At the GGA-PBEsol level, the band of the O-H stretch of weakly hydrogen-bonded OH bonded to Ge and Hf (one mode per cell) at the reacting site after the step O-H* + HfCl4 → O-HfCl3* + HCl on Ge(100)-(2×1), with one OH and one H on each dimer, and every OH on the same side of the row (1.3 nm² cell) (remark: the product may have lower forms) shows an average bond length for the stretching mode of 0.987 Å. At the rev-vdW-DF2 level, the band of the antisymmetric Si-Cl stretch of Cl bonded to Si (mixed with the skeletal bend at Si bonded to three Cl and O; 3 modes per cell) at the reacting site after the step Hf-O-H* + SiCl4 → Hf-O-SiCl3* + HCl (earlier: HfCl4 binds at O-H and loses Cl as HCl, then H2O replaces the grafted group's Cl with OH, releasing HCl (three times)) on Q³ α-cristobalite SiO₂(101) surface (4.9 SiOH nm⁻²) (slab model with a cell area of 1.6 nm²) (remark: the product may have lower forms) shows an average bond length for the stretching mode of 2.046 Å. According to rev-vdW-DF2, the band of the Ru-C stretch of CH bonded to two C and Ru (2 modes per cell) at the reacting site after the step O-H* + Ru(EtCp)(dmpd) → O-Ru(EtCp)* + Hdmpd (dmpd = 2,4-dimethylpentadienyl) on hydroxylated monoclinic HfO2(-111), with 2.3 terminal OH and 2.3 bridging OH per nm² (1.3 nm² cell) (remark: the product may have lower forms) has an average bond length for the stretching mode of 2.138 Å. According to rev-vdW-DF2, the band of the O-H stretch of OH bonded to two Zn (one mode per cell) at the reacting site after the step O-H* + O-SiH2(NHtBu)* → (O)2SiH2* + tBuNH2 (earlier: SiH2(NHtBu)2 binds at O-H and loses NHtBu as tBuNH2) on amorphous InGaZnO₄ surface carrying 6.9 × 10¹⁴ OH/cm² (slab model with a cell area of 1.2 nm²) (remark: one small patch, and a learned potential made the glass; the product may have lower forms) has an average bond length for the stretching mode of 0.975 Å. At the rev-vdW-DF2 level, the band of the Mo-Cl stretch of Cl bonded to Mo (one mode per cell) at the reacting site after the step MoOCl4 → MoOCl3* + Cl* on clean Ir(111) (slab model with a cell area of 1.0 nm²) (remark: the product may have lower forms) shows an average bond length for the stretching mode of 2.293 Å. At the GGA-PBEsol level, the band of the symmetric Mo-C stretch of C bonded to Mo and O (mixed with the skeletal bend at C bonded to Mo and O; one mode per cell) at the reacting site after the step Mo(CO)6 → Mo(CO)5* + CO* on clean Cu(111) (slab model with a cell area of 0.9 nm²) (remark: the product may have lower forms) shows an average bond length for the stretching mode of 2.004 Å. At the r2SCAN+rVV10 level, the band of the W-O stretch of O bonded to Mo and three W (mixed with the antisymmetric W-O stretch of O bonded to Mo and three W; antisymmetric Mo-O stretch of O bonded to Mo and three W; the 3rd highest in wavenumber of 3 such; one mode per cell) at the reacting site after the step MoO2Cl* → MoO2* + Cl* (earlier: MoO2Cl2 dissociates at its bond to Cl) on bare W(110) (1.1 nm² cell) (remark: other bonds also changed, which the equation doesn't show; the product may have lower forms) shows an average bond length for the stretching mode of 2.159 Å, a longitudinal Cartesian force constant between the bonded atoms of 4.7 eV/Å² and a relative contribution of the named vibration to the band of 62 %. At the rev-vdW-DF2 level, the band of the Si-N stretch of NH2 bonded to Si (mixed with the motion of the slab's own bonds; 6 modes per cell) at the reacting site before the step N-H* + HfBr4 → N-HfBr3* + HBr on β-Si₃N₄(0001) with 6.0 NH₂/nm² and 6.0 NH/nm² (slab model with a cell area of 1.5 nm²) shows an average bond length for the stretching mode of 1.741 Å. According to r2SCAN+rVV10, the band of the Ru-C stretch of CH bonded to two C and Ru (mixed with the antisymmetric Ru-C stretch of C bonded to two C and three Ru; one mode per cell) at the reacting site after the step RuCp2 → C10H9Ru* + H* (RuCp2 dissociates at a C-H bond of a ring) on Ru(0001) surface with a (2×2) overlayer of O in hcp hollows at 0.25 ML coverage (slab model with a cell area of 1.0 nm²) (remark: the product may have lower forms) has an average bond length for the stretching mode of 2.186 Å, a longitudinal Cartesian force constant between the bonded atoms of 6.2 eV/Å² and a relative contribution of the named vibration to the band of 26 %. According to rev-vdW-DF2, the band of the antisymmetric La-O stretch of O bonded to three La and Si (mixed with the skeletal bend at Si bonded to three C and O; skeletal bend at La bonded to six O; one mode per cell) at the reacting site after the step O-H* + SiMe3(NMe2) → O-SiMe3* + HNMe2 on hydroxylated (0001) surface of hexagonal La₂O₃ with 10.0 OH groups per square nanometer (slab model with a cell area of 1.2 nm²) (remark: one of several forms of this termination; the product may have lower forms) has an average bond length for the stretching mode of 2.874 Å. At the rev-vdW-DF2 level, the band of the symmetric Rh-O stretch of OH bonded to three Rh (one mode per cell) at the reacting site after the step H2O → OH* + H* (H2O dissociates at a bond to H) on bare Rh(111) (1.0 nm² cell) (remark: the product may have lower forms) shows an average bond length for the stretching mode of 2.145 Å. According to rev-vdW-DF2, the band of the antisymmetric C-H stretch of CH3 bonded to N (mixed with the antisymmetric C-H stretch of CH3 bonded to C; the higher in wavenumber of 2 such; 2 modes per cell) at the reacting site after the step Si-H* + Mo(NtBu)2(NMe2)2 → Si-Mo(NtBu)2(NMe2)* + HNMe2 on Si(100)-(2×1), with one H on each dimer atom (1.2 nm² cell) (remark: the product may have lower forms) has an average bond length for the stretching mode of 1.100 Å. According to r2SCAN+rVV10, the band of the antisymmetric Mo-C stretch of C bonded to three Mo and O (mixed with the skeletal bend at C bonded to three Mo and O; one mode per cell) at the reacting site after the step Ru(dmbd)(CO)3 → Ru(dmbd)(CO)2* + CO* (dmbd = 2,3-dimethylbutadiene) on clean Mo(110) (slab model with a cell area of 1.1 nm²) (remark: the product may have lower forms) has an average bond length for the stretching mode of 2.326 Å, a longitudinal Cartesian force constant between the bonded atoms of 4.6 eV/Å² and a relative contribution of the named vibration to the band of 58 %. At the r2SCAN+rVV10 level, the band of the antisymmetric C-H stretch of CH3 bonded to Si (6 modes per cell) at the reacting site after the step SiMe3(NMe2) → SiMe3* + NMe2* on bare Au(111) (1.2 nm² cell) (remark: the real surface's full reconstruction is left out; the product may have lower forms) shows an average bond length for the stretching mode of 1.095 Å and a longitudinal Cartesian force constant between the bonded atoms of 30.0 eV/Å². At the GGA-PBEsol level, the band of the C-C stretch of CH3 bonded to C (mixed with the rock of CH3 bonded to C; the higher in wavenumber of 2 such; 3 modes per cell) at the reacting site after the step Si-H* + Hf(NEtMe)4 → Si-Hf(NEtMe)3* + HNEtMe on H/Si₀.₅Ge₀.₅(100)-(2×1) with two H per dimer (one on each atom) (slab model with a cell area of 1.2 nm²) (remark: one random arrangement of the alloy; the product may have lower forms) shows an average bond length for the stretching mode of 1.523 Å. According to r2SCAN+rVV10, the band of the S-H stretch of hydrogen-bonded SH2 bonded to Zn (the lower in wavenumber of 2 such; one mode per cell) at the reacting site before the step S-H* + HfCl4 → S-HfCl3* + HCl on zinc-blende ZnS(110), with one H2S for each top Zn, a third of them split into SH and H (1.2 nm² cell) has an average bond length for the stretching mode of 1.390 Å, a longitudinal Cartesian force constant between the bonded atoms of 16.7 eV/Å² and a d_HB(H···S) of 2.25 Å. At the GGA-PBEsol level, the band of the Al-O stretch of O bonded to two Al and Hf (mixed with the Hf-O stretch of O bonded to two Al and Hf; one mode per cell) at the reacting site before the step O-H* + O-Hf(OH)3* → (O)2Hf(OH)2* + H2O (earlier: HfCl4 binds at O-H and loses Cl as HCl, then H2O replaces the grafted group's Cl with OH, releasing HCl (three times)) on (0001)-oriented α-Al₂O₃ with a hydroxylated surface (15.3 bridging OH sites/nm²) (slab model with a cell area of 1.4 nm²) shows an average bond length for the stretching mode of 1.809 Å.